According to PET-OMat-S (machine-learned potential), HfZrPd₁₂In₂ [I4/mmm] has a transverse speed of sound in a polycrystal of 2.360 km/s and an elastic Debye temperature of 310.0 K.